Q: What does PBE give for tetragonal MgPt5W4 (P4/m)?
A: The density is 18.28 g/cm³, the energy above competing phases is 123 meV/atom, the cohesive energy is 6.53 eV/atom and the states at Fermi level is 0.54 per eV per atom.

Q: What does r2SCAN give for RuP2O7 (P21)?
A: The density is 3.58 g/cm³ and the cohesive energy is 5.22 eV/atom.

Task: estimate the r2SCAN result for hexagonal Cr2IrN (P63/mmc).
Answer: density 11.46 g/cm³, cohesive energy 5.20 eV/atom and states at Fermi level 0.70 per eV per atom

Q: What does r²SCAN+U give for monoclinic MoO6Pb2V (P21/c)?
A: The density is 8.78 g/cm³ and the energy above competing phases is 59 meV/atom.

Task: estimate the r2SCAN result for tetragonal AsMnRh (P4/nmm).
Answer: density 9.18 g/cm³, energy above competing phases 167 meV/atom, cohesive energy 4.20 eV/atom and states at Fermi level 0.38 per eV per atom

Q: What does r²SCAN+rVV10 give for monoclinic AgCl2Cs (C2/c)?
A: The density is 4.21 g/cm³ and the cohesive energy is 3.14 eV/atom.

Q: What does r²SCAN+rVV10 give for monoclinic Br6CuK2Sc (P21/c) (spin polarization neglected)?
A: The density is 3.97 g/cm³ and the cohesive energy is 3.54 eV/atom.

Q: What does r2SCAN give for tetragonal Ba4Bi3Ca2 (I4/mmm)?
A: The density is 5.61 g/cm³, the cohesive energy is 3.15 eV/atom and the states at Fermi level is 0.17 per eV per atom.

Q: What does r²SCAN+rVV10 give for Mn3P2 (P42/mcm)?
A: The density is 4.23 g/cm³, the energy above competing phases is 73 meV/atom and the cohesive energy is 4.01 eV/atom.
As measured, Mn3P2 (phase not stated) has a density of 5.12 g/cm³ (291 K).

Task: estimate the r2SCAN result for trigonal Br6RbVW (P3m1).
Answer: density 4.34 g/cm³, energy above competing phases 78 meV/atom and cohesive energy 3.48 eV/atom

Task: estimate the r2SCAN result for tetragonal As4Li4Mn4Ni (P4mm).
Answer: density 4.61 g/cm³, energy above competing phases 108 meV/atom, cohesive energy 3.28 eV/atom and states at Fermi level 0.16 per eV per atom

Task: estimate the r2SCAN result for inverse Heusler Mn2NiGa (F-43m).
Answer: density 7.64 g/cm³, cohesive energy 3.74 eV/atom and states at Fermi level 0.49 per eV per atom